Relaxed structures from a DFT study of the aqueous cleavage of the Ga-O bond of GaF2(H2O)-OGa(OH)2(H2O) (a cluster model of Ga2O3) by HF2⁻; 3 further explicit waters

They can include metastable forms and fragments. Learned potentials proposed many of the starting structures.

An intermediate (4 F, 2 Ga, 13 H and 8 O atoms, charge -1, singlet), relaxed in B3LYP-D4 in a continuum of water:
27
pbc="F F F"
O -1.411 -0.508 -3.105
Ga -0.321 -0.614 -1.629
O 1.086 -1.822 -1.402
O -1.696 -1.816 -0.665
O -0.342 0.616 -0.202
Ga 1.09 1.128 1.076
O 2.313 -0.433 0.416
F 2.435 1.543 2.306
F 1.852 2.177 -0.34
F -1.871 -1.29 1.779
F -0.094 2.438 1.781
O 1.105 0.773 -2.456
O 0.361 -0.299 2.382
O -2.556 1.276 1.413
H -1.029 0.082 -3.771
H 0.769 -2.671 -1.061
H -1.79 -1.618 0.336
H -2.587 -1.771 -1.046
H 3.116 -0.071 0.009
H 1.904 -1.047 -0.281
H -2.412 0.34 1.687
H 1.462 1.351 -1.727
H 1.875 0.351 -2.87
H 0.291 0.026 3.293
H -0.541 -0.71 2.149
H -1.78 1.766 1.758
H -1.229 0.804 0.17

The products' complex (4 F, 2 Ga, 13 H and 8 O atoms, charge -1, singlet), relaxed in B3LYP-D4 in a continuum of water:
27
pbc="F F F"
O -1.578 -3.387 0.914
Ga -0.6 -1.96 0.31
O -1.39 -0.991 -1.043
O 1.143 -2.396 -0.145
O -0.365 -0.736 1.82
Ga 1.912 1.555 -0.531
O 2.583 -0.366 -0.908
F 0.317 1.039 -1.405
F 3.685 1.899 -0.015
F 1.348 3.333 -0.335
F 1.333 1.041 1.217
O -2.683 0.335 2.401
O -3.702 -0.064 -0.071
O 2.598 1.998 -2.514
H -3.127 0.276 1.512
H -0.805 -0.225 -1.247
H 3.251 2.717 -2.531
H 1.596 -2.902 0.546
H 3.464 -0.479 -0.52
H 2.022 -1.148 -0.585
H -2.853 -0.379 -0.499
H 1.879 2.286 -3.101
H 0.303 -0.012 1.602
H -1.229 -0.283 2.089
H -2.625 1.282 2.599
H -3.961 0.729 -0.564
H -2.516 -3.162 1.005

The reactants' complex (4 F, 2 Ga, 13 H and 8 O atoms, charge -1, singlet), relaxed in B3LYP-D4 in a continuum of water:
27
pbc="F F F"
O 1.977 -2.127 -0.282
Ga 1.57 -0.16 -0.739
O 2.69 -0.379 -2.193
O 1.245 1.839 -1.335
O -0.314 -0.437 -0.817
Ga -1.771 -0.126 0.511
O -0.529 1.209 1.466
F -3.126 0.275 1.742
F -2.816 -1.344 -0.466
F -0.628 3.151 -0.248
F 0.166 -3.408 0.787
O -1.033 -1.521 1.768
O 1.95 0.428 0.993
O -2.418 1.443 -0.68
H 2.298 -2.623 -1.052
H 2.703 0.416 -2.744
H 2.047 2.383 -1.285
H 0.51 2.381 -0.897
H 0.431 0.911 1.432
H 2.252 -0.305 1.549
H -0.534 2.07 0.963
H -1.712 -1.855 2.375
H -0.553 -2.344 1.351
H 1.222 -2.685 0.148
H -0.575 -1.184 -1.376
H -3.28 1.77 -0.375
H -1.774 2.222 -0.597
